Simulation summary

DFT-PBEsol run on FeP4Ru [P2/m], neutral iron vacancy (V_Fe), 24-atom cell finished: computed occupied-unoccupied gap = 0.000 eV
optB86b-vdW run on Cl2F12Pb7 [P-6], neutral lead vacancy (V_Pb) (next to 7 F), 42-atom cell finished: computed occupied-unoccupied gap = 1.707 eV